Within PET-OMAD-S (machine-learned potential), YSc4 (I4/mmm) (remark: without LO-TO splitting) is found to have an ω_max(Γ) of 191 cm-1.